Computed values

compound  symmetry  functional  remark  result
Mo1 Rh2 Ru4 Ta1  P4/mmm, no. 123  PET-OMat-S (machine-learned potential)  -  ΔE$_{f}$ -0.21 eV atom⁻¹
At6 F3 La1 Sc2  Cm, no. 8  rVV10  without LO-TO splitting  maximum zone-center phonon frequency (no LO-TO splitting) 272 cm^-1
Au1 Fe1 I4  I$\bar{4}$, no. 82  rev-vdW-DF2  not the ground state  near-Fermi-level density of states (DOS, window half-width ≈ 0.2 eV) 0.336 states/eV per atom; electron spin polarization in an energy window around E$_{F}$ -5.26 %; largest local magnetic moment (spin contribution) 3.439 μ_B
C2 Mo3 P1  R32, no. 155  PBEsol+DMFT  -  maximum PM-phase persistent d-shell moment 0.078 μ_B; max. instantaneous d moment 1.717 μ_B; m*/m$_{band}$ 1.079